Relaxed structures from a DFT study of CO adsorbed on Ge(111), with one H on each top Ge atom

They can include metastable forms and reference structures, such as a clean host or a free molecule. Learned potentials proposed many of the starting structures, and made any amorphous part.

A slab (CGe54H18O), relaxed in r2SCAN+rVV10 with the first 27 atoms held:
74
Lattice="11.9997 0 0 -5.9999 10.3921 0 0 0 27" pbc="T T F"
H 0 0 5
H 4 0 5
H 8 0 5
H -2 3.464 5
H 2 3.464 5
H 6 3.464 5
H -4 6.928 5
H 0 6.928 5
H 4 6.928 5
Ge 0 0 6.541
Ge 4 0 6.541
Ge 8 0 6.541
Ge -2 3.464 6.541
Ge 2 3.464 6.541
Ge 6 3.464 6.541
Ge -4 6.928 6.541
Ge 0 6.928 6.541
Ge 4 6.928 6.541
Ge 0 2.309 7.358
Ge 4 2.309 7.358
Ge 8 2.309 7.358
Ge -2 5.773 7.358
Ge 2 5.773 7.358
Ge 6 5.773 7.358
Ge -4 9.237 7.358
Ge 0 9.237 7.358
Ge 4 9.237 7.358
Ge 0.003 2.307 9.794
Ge 4.003 2.308 9.794
Ge 8.002 2.31 9.795
Ge -1.999 5.771 9.795
Ge 2.003 5.772 9.794
Ge 6.004 5.77 9.795
Ge -3.998 9.236 9.794
Ge 0.003 9.236 9.794
Ge 4.001 9.235 9.793
Ge 2.004 1.152 10.611
Ge 6.004 1.152 10.611
Ge 10.003 1.151 10.607
Ge 0.004 4.616 10.609
Ge 4.004 4.616 10.611
Ge 8.004 4.616 10.622
Ge -1.995 8.08 10.608
Ge 2.003 8.08 10.612
Ge 6.003 8.08 10.607
Ge 10.005 1.147 13.045
Ge 6.005 1.153 13.05
Ge 0.008 4.615 13.047
Ge 4.007 4.614 13.05
Ge -1.993 8.081 13.047
Ge 6.003 8.08 13.045
Ge 2.006 1.151 13.05
Ge 8.004 4.614 13.067
Ge 2.005 8.079 13.052
Ge -1.987 3.454 13.828
Ge 2.008 3.46 13.832
Ge 6.003 3.457 13.841
Ge -3.994 6.931 13.829
Ge 0.005 6.923 13.833
Ge 4.007 6.923 13.832
Ge -5.993 10.387 13.83
Ge -1.992 10.388 13.832
Ge 2.006 10.388 13.832
H -1.961 3.433 15.369
H 5.992 3.449 15.381
H 2.008 3.46 15.374
H 0.004 6.919 15.375
H 4.013 6.923 15.374
H -3.997 6.959 15.37
H -5.994 10.385 15.373
H -1.99 10.384 15.374
H 2.012 10.39 15.374
C 8.433 4.852 17.32
O -2.677 5.335 17.812

A slab (CGe54H18O), relaxed in r2SCAN+rVV10 with the first 27 atoms held:
74
Lattice="11.9997 0 0 -5.9999 10.3921 0 0 0 27" pbc="T T F"
H 0 0 5
H 4 0 5
H 8 0 5
H -2 3.464 5
H 2 3.464 5
H 6 3.464 5
H -4 6.928 5
H 0 6.928 5
H 4 6.928 5
Ge 0 0 6.541
Ge 4 0 6.541
Ge 8 0 6.541
Ge -2 3.464 6.541
Ge 2 3.464 6.541
Ge 6 3.464 6.541
Ge -4 6.928 6.541
Ge 0 6.928 6.541
Ge 4 6.928 6.541
Ge 0 2.309 7.358
Ge 4 2.309 7.358
Ge 8 2.309 7.358
Ge -2 5.773 7.358
Ge 2 5.773 7.358
Ge 6 5.773 7.358
Ge -4 9.237 7.358
Ge 0 9.237 7.358
Ge 4 9.237 7.358
Ge 0.002 2.307 9.794
Ge 4.002 2.307 9.794
Ge 8.002 2.307 9.794
Ge -1.998 5.771 9.794
Ge 2.002 5.772 9.795
Ge 6.002 5.771 9.794
Ge -3.998 9.237 9.793
Ge 0.003 9.235 9.795
Ge 4.001 9.235 9.795
Ge 2.004 1.153 10.612
Ge 6.004 1.152 10.611
Ge 10.004 1.152 10.611
Ge 0.004 4.615 10.611
Ge 4.004 4.616 10.611
Ge 8.004 4.616 10.611
Ge -1.997 8.081 10.607
Ge 2.004 8.079 10.617
Ge 6.004 8.081 10.608
Ge 0.005 4.613 13.05
Ge -1.997 8.081 13.045
Ge 6.008 8.081 13.046
Ge 2.005 1.153 13.052
Ge 6.006 1.151 13.051
Ge 10.005 1.151 13.051
Ge 4.006 4.613 13.05
Ge 8.005 4.615 13.051
Ge 2.006 8.079 13.06
Ge -1.993 3.459 13.833
Ge 2.007 3.461 13.837
Ge 6.007 3.459 13.834
Ge -3.993 6.924 13.831
Ge 0 6.922 13.829
Ge 4.013 6.922 13.829
Ge -5.993 10.388 13.832
Ge -1.993 10.388 13.832
Ge 2.007 10.39 13.837
H 8.009 0.004 15.378
H -1.991 3.458 15.375
H 2.009 3.461 15.378
H 6.009 3.458 15.375
H -3.991 6.926 15.373
H -0.019 6.917 15.37
H 4.037 6.917 15.371
H -5.992 10.383 15.375
H -1.99 10.382 15.374
C 2.002 7.029 17.486
O 2.001 8.149 17.605

A slab (CGe54H18O), relaxed in r2SCAN+rVV10 with the first 27 atoms held:
74
Lattice="11.9997 0 0 -5.9999 10.3921 0 0 0 27" pbc="T T F"
H 0 0 5
H 4 0 5
H 8 0 5
H -2 3.464 5
H 2 3.464 5
H 6 3.464 5
H -4 6.928 5
H 0 6.928 5
H 4 6.928 5
Ge 0 0 6.541
Ge 4 0 6.541
Ge 8 0 6.541
Ge -2 3.464 6.541
Ge 2 3.464 6.541
Ge 6 3.464 6.541
Ge -4 6.928 6.541
Ge 0 6.928 6.541
Ge 4 6.928 6.541
Ge 0 2.309 7.358
Ge 4 2.309 7.358
Ge 8 2.309 7.358
Ge -2 5.773 7.358
Ge 2 5.773 7.358
Ge 6 5.773 7.358
Ge -4 9.237 7.358
Ge 0 9.237 7.358
Ge 4 9.237 7.358
Ge 0.002 2.308 9.794
Ge 4.003 2.308 9.794
Ge 8.002 2.308 9.794
Ge -1.997 5.771 9.794
Ge 2.002 5.772 9.795
Ge 6.002 5.771 9.794
Ge -3.998 9.237 9.793
Ge 0.003 9.236 9.795
Ge 4.001 9.235 9.795
Ge 2.004 1.153 10.611
Ge 6.004 1.152 10.612
Ge 10.004 1.152 10.611
Ge 0.004 4.616 10.612
Ge 4.004 4.616 10.612
Ge 8.004 4.616 10.611
Ge -1.997 8.081 10.607
Ge 2.004 8.079 10.616
Ge 6.005 8.081 10.607
Ge -1.997 8.081 13.045
Ge 6.008 8.082 13.045
Ge 2.006 1.154 13.051
Ge 6.005 1.151 13.051
Ge 10.005 1.151 13.051
Ge 0.006 4.613 13.052
Ge 4.005 4.613 13.051
Ge 8.005 4.615 13.051
Ge 2.005 8.078 13.059
Ge -1.993 3.459 13.834
Ge 2.007 3.461 13.838
Ge 6.007 3.459 13.834
Ge -3.993 6.925 13.83
Ge 0.001 6.923 13.829
Ge 4.013 6.923 13.828
Ge -5.992 10.388 13.832
Ge -1.994 10.388 13.832
Ge 2.007 10.389 13.836
H 8.009 0.002 15.378
H -1.991 3.458 15.376
H 2.009 3.457 15.379
H 6.01 3.458 15.376
H -3.991 6.926 15.372
H -0.016 6.924 15.37
H 4.036 6.921 15.37
H -5.99 10.383 15.374
H -1.991 10.383 15.374
C 2.001 6.613 17.507
O 2.011 7.713 17.752
